First-principles data

compound; symmetry; theory; result
LiLuCuAl; F4̄3m, cubic; DFT-r2SCAN; "Lu 5d partial density of states at the Fermi level per eV per Lu atom 0.28; Lu 4f partial density of states at the Fermi level per eV per Lu atom 0.00; Cu 3d partial density of states at the Fermi level per eV per Cu atom 0.036; Al 3p partial density of states at the Fermi level per eV per Al atom 0.077"
C₁₃H₁₄FNO₇S; P2₁, monoclinic; r2SCAN+rVV10; "nitrogen electric field gradient (Vzz) 2.79 ×10²¹ V/m²; asymmetry parameter η of the N EFG tensor 0.32; N quadrupolar coupling magnitude 1.38 MHz; highest pure quadrupole resonance frequency of nitrogen 1.15 MHz; sulfur electric field gradient (Vzz) -2.16 ×10²¹ V/m²; asymmetry parameter η of the S EFG tensor 0.42"